Simulation summary

formula, system, theory, remark, result
RuH2* → RuH* + H* on Al/Ru-terminated RuAl(110), -, harmonic transition-state theory on rev-vdW-DF2, this method missed its lab check on barriers, "log₁₀ of the forward rate constant kf (s⁻¹) at 200 °C 10.3; log₁₀ of the forward rate constant kf (s⁻¹) at 300 °C 10.8; log₁₀ of the forward rate constant kf (s⁻¹) at 400 °C 11.1; log10(k_rev/s⁻¹) at 300 °C, per site at unit coverages 9.1"
the reaction Mo(N(CH3)2)4* + H* → Mo(N(CH3)2)3* + HN(CH3)2* on Mo/Si-terminated tetragonal MoSi2(110), -, harmonic transition-state theory on RPBE//rev-vdW-DF2, "the saddle is only one stage's, and another may be higher; DFT didn't follow the whole path", "log₁₀(k1/s⁻¹), forward step, per site with θ = 1 for each adsorbed reactant, T = 200 °C 0.0; log₁₀(k1/s⁻¹), forward step, per site with θ = 1 for each adsorbed reactant, T = 300 °C 2.2; log₁₀(k1/s⁻¹), forward step, per site with θ = 1 for each adsorbed reactant, T = 400 °C 3.9; log10(k_rev/s⁻¹) at 300 °C, per site at unit coverages -12.0"
dissociation of adsorbed N2O into adsorbed NO and N on Ir(111) with 1.9 preadsorbed Cp ligands per nm², 1.61 nm² surface supercell, harmonic transition-state theory on RPBE//rev-vdW-DF2, "the layer rearranges into a lower form than its reference; the layer has a lower arrangement that the search missed; the barrier may be too high, as the path starts above the reactants' lowest state; counts from the reactant's rearranged layer; the top may be too high, as its layer is in a higher form than the reactant's; the reactant is unbound in this method, so this means little", log₁₀ of the forward rate constant kf (s⁻¹) at 200 °C 8.8; log₁₀ of the forward rate constant kf (s⁻¹) at 300 °C 9.6; log₁₀ of the forward rate constant kf (s⁻¹) at 400 °C 10.2
surface reaction Rh(CH2CHCH2)3(ads) + O(ads) → Rh(CH2CHCH2)2(ads) + CH2CH(CH2)O(ads) on Rh(211) bearing 7.9 preadsorbed O per nm², 1.78 nm² surface supercell, harmonic transition-state theory on r²SCAN+rVV10//rev-vdW-DF2, "the same calculation in rev-vdW-DF2 missed its lab check on clean surfaces' barriers; the layer rearranges into a higher form than its reference, and a lower one may exist; the barrier may be far too high, as the path may not begin at the reactant's lowest pose; the surface itself rearranges; only an estimate, as no saddle converged; the slab's lower magnetic state isn't used; may be too fast, as any rise to the separated fragments isn't counted", "log₁₀(k1/s⁻¹), forward step, per site with θ = 1 for each adsorbed reactant, T = 200 °C -11.7; log₁₀(k1/s⁻¹), forward step, per site with θ = 1 for each adsorbed reactant, T = 300 °C -7.2; log₁₀(k1/s⁻¹), forward step, per site with θ = 1 for each adsorbed reactant, T = 400 °C -4.0"
dissociation of adsorbed cyclo[CH2CH2CH2CH2CH] into adsorbed cyclo[CH2CH2CH2CHCH] and adsorbed H on the Si/Ti-terminated C54-TiSi2(131) slab (axis convention a < b < c), -, harmonic transition-state theory on RPBE//rev-vdW-DF2, -, "log₁₀ of the forward rate constant kf (s⁻¹) at 200 °C 9.5; log₁₀ of the forward rate constant kf (s⁻¹) at 300 °C 10.3; log₁₀ of the forward rate constant kf (s⁻¹) at 400 °C 11.0; log10(k_rev/s⁻¹) at 300 °C, per site at unit coverages 11.0"
reaction Mo(CH2CHCH2)Cp(CO)2* → Mo(cyclo[CCHCHCHCH])(CH2CHCH2)(CO)2* + H* on Mo(110) precovered with 9.1 NH per nm², 1.75 nm² surface supercell, harmonic transition-state theory on optB88-vdW//rev-vdW-DF2, "the same calculation in rev-vdW-DF2 missed its lab check on clean surfaces' barriers; the layer has a lower arrangement that the search missed; the barrier may be too high, as the path starts above the reactants' lowest state; the layer rearranges into a higher form than its reference, and a lower one may exist; may be too fast, as any rise to the separated fragments isn't counted", log₁₀ of the forward rate constant kf (s⁻¹) at 200 °C -12.4; log₁₀ of the forward rate constant kf (s⁻¹) at 300 °C -7.9; log₁₀ of the forward rate constant kf (s⁻¹) at 400 °C -4.7; log10 of the unblocked reaction probability per gas-surface encounter at 300 °C (no blocking by the layer) -5.0
"loss of one H atom from adsorbed CH3CHC to the Pt(111) surface, leaving CH2CHC* and H*", -, harmonic transition-state theory on optB88-vdW//rev-vdW-DF2, the same calculation in rev-vdW-DF2 missed its lab check on barriers, "log₁₀ of the forward rate constant kf (s⁻¹) at 200 °C 4.3; log₁₀ of the forward rate constant kf (s⁻¹) at 300 °C 5.8; log₁₀ of the forward rate constant kf (s⁻¹) at 400 °C 6.9; log10(k_rev/s⁻¹) at 300 °C, per site at unit coverages 7.4"
reaction Ni(Me-amd)* → Ni* + Me-amd* on Al-terminated Ni2Al3(10-11), "Me-amd: N,N'-dimethylacetamidinate", harmonic transition-state theory on optB88-vdW//rev-vdW-DF2, the same calculation in rev-vdW-DF2 missed its lab check on barriers, "log₁₀ of the forward rate constant kf (s⁻¹) at 200 °C 6.6; log₁₀ of the forward rate constant kf (s⁻¹) at 300 °C 7.7; log₁₀ of the forward rate constant kf (s⁻¹) at 400 °C 8.4; log10(k_rev/s⁻¹) at 300 °C, per site at unit coverages 5.2"
the reaction SiH3CH3* → SiH2CH3* + H* on Si-terminated PtSi(011) (axes b < a < c) precovered with 17.7 Pt per nm², 1.58 nm² cell, harmonic transition-state theory on optB88-vdW//rev-vdW-DF2, the same calculation in rev-vdW-DF2 missed its lab check on clean surfaces' barriers; an adsorbed state may be short-lived; it may split as it lands; no saddle was found on the path, log₁₀ of the forward rate constant kf (s⁻¹) at 200 °C 13.0; log₁₀ of the forward rate constant kf (s⁻¹) at 300 °C 13.1; log₁₀ of the forward rate constant kf (s⁻¹) at 400 °C 13.1
reaction Ru(cymene)(chd)* + O* → Ru(chd)* + cyclo[C(CH(CH3)2)CHCHC(CH3)(O)CHCH]* on Ru(10-15) precovered with 5.9 O per nm², "1.69 nm² cell, chd: 1,3-cyclohexadiene, cymene: p-cymene", harmonic transition-state theory on RPBE//rev-vdW-DF2, "the layer rearranges into a higher form than its reference, and a lower one may exist; an adsorbate's ring lies on the surface, and has nearly left its metal; an adsorbed state may be short-lived; it may split as it lands; the search may have missed a lower arrangement of the layer; an earlier saddle may be higher; may be too fast, as any rise to the separated fragments isn't counted", "log₁₀(k1/s⁻¹), forward step, per site with θ = 1 for each adsorbed reactant, T = 200 °C -7.9; log₁₀(k1/s⁻¹), forward step, per site with θ = 1 for each adsorbed reactant, T = 300 °C -4.3; log₁₀(k1/s⁻¹), forward step, per site with θ = 1 for each adsorbed reactant, T = 400 °C -1.7"
dissociation of adsorbed cyclo[C(CH3)N(CH3)SiHN(CH3)] into adsorbed cyclo[C(CH3)N(CH3)SiN(CH3)] and adsorbed H on the Ni/Si-terminated NiSi(010) slab (axis convention b < a < c), -, harmonic transition-state theory on rev-vdW-DF2, this method missed its lab check on barriers, "log₁₀ of the forward rate constant kf (s⁻¹) at 200 °C 4.8; log₁₀ of the forward rate constant kf (s⁻¹) at 300 °C 6.2; log₁₀ of the forward rate constant kf (s⁻¹) at 400 °C 7.3; log10(k_rev/s⁻¹) at 300 °C, per site at unit coverages 6.9"
dissociation of adsorbed CH3NH into CH3N* and H* on Al-terminated NiAl(100), -, harmonic transition-state theory on RPBE//rev-vdW-DF2, -, "log₁₀ of the forward rate constant kf (s⁻¹) at 200 °C 2.5; log₁₀ of the forward rate constant kf (s⁻¹) at 300 °C 4.5; log₁₀ of the forward rate constant kf (s⁻¹) at 400 °C 5.8; log10(k_rev/s⁻¹) at 300 °C, per site at unit coverages 5.8"
reaction Al(CH3)2Cl* + CuI* → Al(CH3)2ClI* + Cu* on Al/Cu-terminated θ-CuAl2(101), -, harmonic transition-state theory on rev-vdW-DF2, "this method missed its lab check on barriers; only an estimate, as no saddle converged; further bonds break past the saddle", "log₁₀(k1/s⁻¹), forward step, per site with θ = 1 for each adsorbed reactant, T = 200 °C 6.4; log₁₀(k1/s⁻¹), forward step, per site with θ = 1 for each adsorbed reactant, T = 300 °C 7.3; log₁₀(k1/s⁻¹), forward step, per site with θ = 1 for each adsorbed reactant, T = 400 °C 8.0; log10(k_rev/s⁻¹) at 300 °C, per site at unit coverages 11.1"
"Al(CH3)3* → Al(CH3)2* + CH3* on the (110) face of RhAl, Al/Rh-terminated, with 7.9 CH3 nm⁻² preadsorbed", 1.01 nm² surface supercell, harmonic transition-state theory on rev-vdW-DF2, "this method missed its lab check on clean surfaces' barriers; an adsorbed state may be short-lived; the barrier may be too high, as the path starts above the reactants' lowest state", log₁₀ of the forward rate constant kf (s⁻¹) at 200 °C -7.2; log₁₀ of the forward rate constant kf (s⁻¹) at 300 °C -4.3; log₁₀ of the forward rate constant kf (s⁻¹) at 400 °C -2.3
CH3F* → CH3* + F* on Co/Si-terminated CoSi2(110), -, harmonic transition-state theory on r²SCAN+rVV10//rev-vdW-DF2, the same calculation in rev-vdW-DF2 missed its lab check on barriers, "log₁₀ of the forward rate constant kf (s⁻¹) at 200 °C 3.8; log₁₀ of the forward rate constant kf (s⁻¹) at 300 °C 5.3; log₁₀ of the forward rate constant kf (s⁻¹) at 400 °C 6.4; log10(k_rev/s⁻¹) at 300 °C, per site at unit coverages -11.3; log10 of the reactive uptake coefficient per gas-surface collision at T = 300 °C -6.2"
reaction Zr(N(CH3)2)3(Cp)* + H* → Zr(N(CH3)2)2(Cp)* + HN(CH3)2* on Al-terminated D023-ZrAl3(110), -, harmonic transition-state theory on RPBE//rev-vdW-DF2, "the saddle is only one stage's, and another may be higher; DFT didn't follow the whole path", "log₁₀(k1/s⁻¹), forward step, per site with θ = 1 for each adsorbed reactant, T = 200 °C -0.9; log₁₀(k1/s⁻¹), forward step, per site with θ = 1 for each adsorbed reactant, T = 300 °C 1.6; log₁₀(k1/s⁻¹), forward step, per site with θ = 1 for each adsorbed reactant, T = 400 °C 3.3; log10(k_rev/s⁻¹) at 300 °C, per site at unit coverages -9.4"